{"formula": "Al₂Au₃Sc", "sg": "P6₃/mmc", "xc": "r²SCAN", "electrons per atom (filled shells, Sc 3d)": 1.9, "band centre from the Fermi level (filled shells, Sc 3d) [eV]": -2.37, "electrons per atom (filled shells, Au 5d)": 9.6, "band centre from the Fermi level (filled shells, Au 5d) [eV]": -5.72, "electrons per atom (filled shells, Al 3p)": 2.5, "band centre from the Fermi level (filled shells, Al 3p) [eV]": -4.21}